crystal	system	method	remark	result
Co(tmeda)Cl adsorbed on Co/Si-terminated CoSi(100)	tmeda: tetramethylethylenediamine	rev-vdW-DF2	-	net Bader charge on the adsorbate -0.40 e; work function change on adsorption (one adsorbate per 1.56 nm²) -1.09 eV; highest harmonic wavenumber of the adsorbate 3071 cm-1
amorphous In-Ga-Zn oxide (In:Ga:Zn = 1:3:6)	Zn atom (bonded to 4 O; to 6 O without the defect; 3.92 Å from the defect) at an O vacancy (charge 0; the missing O was bonded to 1 Ga and 3 Zn; nearest metals Zn at 1.5 Å, Zn at 1.6 Å, Zn at 1.9 Å, Ga at 2.6 Å and Zn at 3.1 Å)	HSE06 on r2SCAN geometries	such values missed their lab check; a learned potential made the glass; includes a lasting rearrangement of the glass	quadrupole coupling C_Q of ⁶⁷Zn 23.3 MHz